First-principles data

hydroxyl-terminated monoclinic-phase ZrO₂(001) carrying 7.5 bridging OH groups per nm², after 5.6 OH groups per nm² were each replaced by one F, periodic surface cell, 1.07 nm² in area
functional: r2SCAN+rVV10
N_broken (back bonds, per cell): 0